Calculated properties

- free-standing (110) slab of monoclinic (P21/c) Hf$_{0.5}$Zr$_{0.5}$O$_2$ with 8 cation layers, alternating Hf/Zr layers, coverage of 5 H$_2$O per 38 Å² surface cell on each side: r2SCAN+rVV10 (remark: not checked against measurements) formation energy relative to monoclinic P21/c bulk and gas-phase H$_2$O at 0 K -269.8 meV per cation, energy of the uncleaved crystal above the bulk monoclinic phase (space group P21/c) 0.4 meV per cation
- free-standing (110) slab of tetragonal (P42/nmc) ZrO$_2$ with 4 cation layers, indexing cell 3.6 Å × 3.6 Å × 5.2 Å, H$_2$O uptake of 2 per 26 Å² per side: r2SCAN+rVV10 (remark: not checked against measurements) formation energy relative to monoclinic P21/c bulk and gas-phase H$_2$O at 0 K -33.2 meV per cation, energy of the uncleaved crystal above the bulk monoclinic phase (space group P21/c) 60.9 meV per cation